PBE0-D3(BJ)//ωB97X-D3(BJ) gives the gas-phase dissociative electron attachment e⁻ + Hhfac → CF3CCHC(O)CF3 + OH⁻ (parent molecule: hexafluoroacetylacetone (enol)) (remark: not checked against measurements) an Eth (thermochemical, 0 K) of 3.60 eV.